First-principles data

At the transition-state theory on PBE0-D3(BJ) level, the gas-phase reaction WCp2H2 + H2O → WCp2H(OH) + H2 (remark: not checked against measurements; the barrier from the reactants' complex may be much higher) shows a log10 k_eff (s⁻¹) per molecule at 100 Pa co-reactant pressure and 200 °C of -20.0, a log10 k_eff (s⁻¹) per molecule at 100 Pa co-reactant pressure and 300 °C of -16.0 and a log10 k_eff (s⁻¹) per molecule at 100 Pa co-reactant pressure and 400 °C of -13.2. According to PBE0-D3(BJ)//ωB97X-D3(BJ), gaseous Cu(PF3) (name: (trifluorophosphine)copper) (remark: not checked against measurements) has a vertical ionisation energy (VIE) of 6.65 eV, an adiabatic ionization energy of 6.49 eV, a VEA of 0.44 eV, an EA (adiabatic) of 1.37 eV and a negative-ion vertical detachment energy of 1.67 eV.